DFT results

GGA-PBEsol run on Al4Sr (space group I4/mmm), using the SrGa4 cell parameters finished: resistivity times mean free path, ρλ (along c) = 48.06 10⁻¹⁶ Ω m²
Stillinger-Weber (force field) run on CdHgTe2 (space group R3m) finished: volume = 33.8 Å³/atom